Calculated properties

- wurtzite GaN co-doped with Zn (16.7% of cation sites) and Hf (16.7% of cation sites), zero stress, one Ga32Zn8Hf8N48 SQS supercell, best unconstrained minimum-energy path found for switching 48 f.u.: DFT-LDA (remark: not checked against measurements) ΔEsw (switching barrier) 87.9 meV per formula unit
- HfO2 (polar orthorhombic Pca2₁) doped with Al on 18.8% of the cation sublattice and charge-balanced by vacancies on 4.69% of O sites, no applied stress, one quasirandom Hf26Al6O61 supercell, single-domain homogeneous reversal, Pbcm-mediated, O crossing from one side of the cation planes to the other: DFT (PBEsol) (remark: not checked against measurements; the polar phase is strongly distorted) ΔEsw (switching barrier) 152.2 meV per formula unit, ΔE between final and initial polarization states, E_final − E_initial, with dopants kept on their original sites -13.5 meV per formula unit, Ps along c (ΔP/2) 84.0 μC cm⁻²